Q: What does DD-PBE0 on HSE06 geometries give for O$_\text{i}$ in bixbyite In$_{2}$O$_{3}$ [No. 206] (charge +1, spin 1/2, about C1 symmetry, nucleus: In with 6 O at 2.08 to 2.21 Å, 3.15 Å from the atom with the most spin)?
A: The C$_{Q}$(¹¹⁵In) is 165 MHz and the spin density integrated over the atom's Voronoi cell is -0.001 electrons.

Q: What does PBEsol on HSE06 geometries give for Hf on In's site next to a vacancy of Ga in InGaZnO4 [P2/m] (Ga and Zn ordered in rows, charge -1, spin 1/2, on the In site with 6 O at a mean 2.19 Å, about C1 symmetry, nucleus: In with 6 O at 2.13 to 2.22 Å, 4.87 Å from the atom with the most spin)?
A: The C$_{Q}$(¹¹⁵In) is 173 MHz and the spin density integrated over the atom's Voronoi cell is 0.000 electrons.